zinc-blende CdS in F-43m, cubic
functional: DFT-r2SCAN
cohesive energy (E_c): 2.82 eV atom⁻¹
experiment: CdS (P63mc): cohesive energy 132 kcal/mol

Rh2GdSi2 in I4/mmm, tetragonal
functional: r²SCAN+rVV10
cohesive energy (E_c): 6.29 eV atom⁻¹

post-perovskite PtCaO3
functional: DFT-r2SCAN
cohesive energy (E_c): 5.05 eV atom⁻¹

In2La2BaS7 in Pbam, orthorhombic
functional: r²SCAN+rVV10
cohesive energy (E_c): 4.98 eV atom⁻¹

β-FeB in Pnma, orthorhombic, on the r2SCAN structure
functional: RPA
cohesive energy (E_c): 5.15 eV atom⁻¹

D022 Al3Nb, on the r2SCAN structure
functional: RPA
cohesive energy (E_c): 4.62 eV atom⁻¹

Mn2BaP2 in I4/mmm, tetragonal
functional: DFT-r2SCAN
cohesive energy (E_c): 4.11 eV atom⁻¹

SnZr2C MAX phase
functional: DFT-r2SCAN
cohesive energy (E_c): 6.44 eV atom⁻¹

ilmenite TiNiO3 in R-3, rhombohedral
functional: r²SCAN+rVV10
cohesive energy (E_c): 6.20 eV atom⁻¹

trirutile-type Ta2MgO6
functional: r²SCAN+rVV10
cohesive energy (E_c): 7.13 eV atom⁻¹

zircon-type YAsO4 in I41/amd, tetragonal
functional: DFT-r2SCAN
cohesive energy (E_c): 5.65 eV atom⁻¹

SnGa4Se7 in Pc, monoclinic
functional: DFT-r2SCAN
cohesive energy (E_c): 3.36 eV atom⁻¹

tetragonal InAgSe2
functional: r²SCAN+rVV10
cohesive energy (E_c): 3.30 eV atom⁻¹
experiment: cohesive energy 3.122 eV per atom (heat of atomization)

orthorhombic SnSe in Pnma, orthorhombic
functional: DFT-r2SCAN
cohesive energy (E_c): 3.35 eV atom⁻¹
experiment: cohesive energy 619 kJ/mol, or 3.21 eV per atom (heats of formation)

hexagonal Ce2O3
functional: DFT-r2SCAN
cohesive energy (E_c): 6.92 eV atom⁻¹

GaSb
functional: r²SCAN+rVV10
cohesive energy (E_c): 3.12 eV atom⁻¹
experiment: cohesive energy 2.99 eV per atom (zincblende)

K2S in Fm-3m
functional: DFT-r2SCAN
cohesive energy (E_c): 2.81 eV atom⁻¹
experiment: cohesive energy 2.89 eV per atom (heats of formation)

russellite WBi2O6
functional: r²SCAN+rVV10
cohesive energy (E_c): 5.30 eV atom⁻¹

cubic Laves phase Fe2Zr
functional: r²SCAN+rVV10
cohesive energy (E_c): 5.48 eV atom⁻¹

cubic Laves phase V2Hf
functional: r²SCAN+rVV10
cohesive energy (E_c): 5.48 eV atom⁻¹

alpha-Fe2O3 in R-3c, rhombohedral
functional: DFT-r2SCAN
cohesive energy (E_c): 5.25 eV atom⁻¹
experiment: cohesive energy 2404.3 kJ/mol, or 4.9838 eV per atom (standard enthalpy of atomisation at 298 K)

AlNb4C3 in P63/mmc, hexagonal
functional: DFT-r2SCAN
cohesive energy (E_c): 7.17 eV atom⁻¹

orthorhombic CaH2, on the r2SCAN structure
functional: diffusion Monte Carlo
cohesive energy (E_c): 2.80 eV atom⁻¹
experiment: cohesive energy 2.75 eV per atom

orthorhombic IrSi
functional: DFT-r2SCAN
cohesive energy (E_c): 6.61 eV atom⁻¹

Ta2Tl4S11 in P-1, triclinic
functional: DFT-r2SCAN
cohesive energy (E_c): 4.02 eV atom⁻¹

FeCuSe2 in P-42m, tetragonal
functional: DFT-r2SCAN
cohesive energy (E_c): 3.80 eV atom⁻¹

Co2Si in Pnma, orthorhombic
functional: r²SCAN+rVV10
cohesive energy (E_c): 5.27 eV atom⁻¹

zinc-blende BAs
functional: DFT-r2SCAN
cohesive energy (E_c): 4.61 eV atom⁻¹

ilmenite TiMgO3
functional: r²SCAN+rVV10
cohesive energy (E_c): 6.35 eV atom⁻¹

GdSi in Pnma, orthorhombic
functional: DFT-r2SCAN
cohesive energy (E_c): 5.18 eV atom⁻¹

Bi7O5F11 in C2, monoclinic
functional: DFT-r2SCAN
cohesive energy (E_c): 3.90 eV atom⁻¹

InBr3 in C2/m, monoclinic
functional: DFT-r2SCAN
cohesive energy (E_c): 2.62 eV atom⁻¹
experiment: cohesive energy 2.59 eV per atom (heats of formation)